Computed values

PdRh2Nb (P4/mmm), substitutional Zn impurity at the Pd site (Zn_Pd), substitution level 1/8 by PBEsol -> density of states within about 0.4 eV of the Fermi level 0.579 states/eV per atom
SnMgSi2O6 (R3), 2D slab, 3-layer stack by HSE06+D3 -> cleavage energy 0.4 J/m²
ordered MoSe1.6Te0.4, neutral Se vacancy defect (Vac_Se) (site 7 of 8) in a sheet, supercell size: 30 atoms by HSE06@PBE -> theoretical widest gap near the Fermi level 1.292 eV, theoretical gap between filled and empty levels 1.292 eV
AlGa4La (Cmcm), (110) facet, 8.6 Å thick by PBEsol (remark: doubtful) -> density of states within about 0.2 eV of the Fermi level 0.320 states/eV per atom
Ti5ZrC6 (P-3m1), substitutional B impurity at the C site (B_C) (site 1 of 3), substitution level 1/24 by HSE06 -> substitution energy 1.4 eV
SnGaMg4 (P4/mmm) by r2SCAN -> lattice constant a 4.642 Å, lattice constant c 6.671 Å, density 3.301 g/cm³, mean distance to the nearest neighbour 2.823 Å, mean distance from Sn to its 8 nearest neighbours 2.912 Å
ferroelectric α-K2ZnBr4 (P21), neutral Br vacancy (site 4 of 4), 28-atom cell by DD-RSH-CAM -> theoretical gap between filled and empty levels 3.051 eV, net spin moment of the cell 1 μB, largest spin moment on one atom 0.256 μB
ReZr14Te12 (I4/m) by r2SCAN -> density of states within about 0.4 eV of the Fermi level 0.576 states/eV per atom
ZnIrMg4 (I4/m), substitutional Rh impurity at the Ir site (Rh_Ir), substitution level 1/10 by rev-vdW-DF2 -> density of states within about 0.4 eV of the Fermi level 0.432 states/eV per atom
CuAu3Mg (C2/c), substitutional Sn impurity at the Mg site (Sn_Mg), substitution level 1/6 by r2SCAN+rVV10 (remark: doubtful: it includes the strain energy of another functional's geometry) -> substitution energy 1.2 eV
InZnNO (Pca21) by HSE06 -> volume 14 Å³ per atom
PtZn7 (Fm-3m) by optB88-vdW -> density of states within about 0.4 eV of the Fermi level 0.254 states/eV per atom
Ni4MgCa2Sb3 (P-4m2) by PBEsol -> lattice constant a 4.276 Å, lattice constant c 10.25 Å
Nb2HfSr3O9 (P4/mmm), neutral Nb vacancy defect (Vac_Nb), 30 atoms per supercell, pure elements as reference by PET-OMAD-S (machine-learned potential) -> formation energy 5.4 eV
Sn2Ti2ZrS10 (P3m1), neutral S vacancy defect (Vac_S) (site 7 of 10), supercell size: 45 atoms by HSE06+D3(BJ) -> theoretical widest gap near the Fermi level 0.880 eV, theoretical gap between filled and empty levels 0.880 eV
Ti6Ni2N (C2/m), (100) surface, 10.1 Å film by PBEsol -> work function 4.6 eV
ordered Hf0.5Ti0.5O2 (Pnc2), neutral Ti vacancy defect (Vac_Ti), supercell size: 24 atoms by MS1 (remark: doubtful) -> theoretical widest gap near the Fermi level 1.903 eV [experiment: Hf0.5Ti0.5O2 (orthorhombic, Pbcn): optical gap = 3.42 eV (nanostructure, nanocrystalline sputtered film, allowed indirect transition, optical transmission)]
BaNiGa2 (Cmcm), (001) surface, 14.1 Å film by r2SCAN+rVV10 (remark: doubtful: it includes the strain energy of another functional's geometry) -> surface energy 1.1 J/m²
Ag5Pd2La4 (P2/m), (100) facet, 14.8 Å thick by HSE06 (remark: doubtful: it includes the strain energy of another functional's geometry) -> surface energy 0.8 J/m²
Ge4Zn2O4Br3Cl (P1) by rev-vdW-DF2 -> volume 19 Å³ per atom
EuHg (Pm-3m), (110) surface, 8.1 Å film by PBEsol -> spin polarisation near the Fermi level 49.29 %, largest spin moment on one atom 6.928 μB
InCu3Ag (P-1) by LDA -> density of states within about 0.2 eV of the Fermi level 0.276 states/eV per atom
Cu2TlAlS4 (I-4) by PBEsol -> formation energy -0.5 eV per atom
Co2MnGe (Fm-3m), substitutional Cu impurity at the Co site (Cu_Co), substitution level 1/16 by r2SCAN+rVV10 -> density of states within about 0.4 eV of the Fermi level 0.305 states/eV per atom, spin polarisation near the Fermi level 63.28 %, net spin moment of the cell 42.03 μB, largest spin moment on one atom 3.346 μB